rev-vdW-DF2 predicts that iron(II) selenide (FeSe) [Cmme, orthorhombic] (uniaxial strain ε = +3% along [010]) has a longest Fe bond length in the first coordination shell of 2.667 angstrom and an avg. transverse strain εT of -0.629 %. PBEsol predicts that iron carbide (Fe₃C) [Pnma, orthorhombic] has a longest Fe bond length in the first coordination shell of 1.968 angstrom. PBE predicts that Cu2FeSnS4 [Fmm2] (+1.5% biaxial strain in the (001) plane) has a longest Fe bond length in the first coordination shell of 2.300 angstrom and an ε⊥ (normal to the (001) plane) of -1.882 %. PBE predicts that Ti₄Fe₂O [C2/m, monoclinic] (+1.5% isotropic strain within the (001) plane) (remark: doubtful) has a longest Fe bond length in the first coordination shell of 1.928 angstrom and an ε⊥ (normal to the (001) plane) of -1.364 %. PBEsol gives Fe2PtPdNi4 [Amm2] (-0.5% uniaxial strain along [001]) a longest Fe bond length in the first coordination shell of 2.669 angstrom and an avg. transverse strain εT of 0.184 %. r2SCAN predicts that ScAu₂FeO₄ [C2/m, monoclinic] (+1% isotropic strain within the (001) plane) has a longest Fe bond length in the first coordination shell of 2.071 angstrom and an ε⊥ (normal to the (001) plane) of -0.571 %. PBEsol gives Fe₂CoPd [Cmmm, orthorhombic] (+1% isotropic strain within the (010) plane) a longest Fe bond length in the first coordination shell of 2.791 angstrom and an ε⊥ (normal to the (010) plane) of -1.688 %. PBE gives FeCo2Ni [Cmmm] (-0.5% biaxial strain in the (001) plane) a longest Fe bond length in the first coordination shell of 2.501 angstrom and an ε⊥ (normal to the (001) plane) of 0.414 %. PBEsol predicts that Mn₂Fe₂PdNi₁₁ [Amm2, orthorhombic] (+2% isotropic strain within the (100) plane) has a longest Fe bond length in the first coordination shell of 2.594 angstrom and an ε⊥ (normal to the (100) plane) of -2.321 %. PBEsol predicts that Fe2CoPt2Ir3 [Pmm2] (-2% biaxial strain in the (010) plane) has a longest Fe bond length in the first coordination shell of 2.728 angstrom and an ε⊥ (normal to the (010) plane) of 2.060 %. PBEsol predicts that FePtPdNi [Pmmm, orthorhombic] (+1.5% isotropic strain within the (010) plane) has a longest Fe bond length in the first coordination shell of 2.682 angstrom and an ε⊥ (normal to the (010) plane) of -1.728 %. PBEsol predicts that iron distannide (FeSn₂) [Fmmm, orthorhombic] (uniaxial strain ε = +1% along [001]) has a longest Fe bond length in the first coordination shell of 2.764 angstrom and an avg. transverse strain εT of -0.176 %.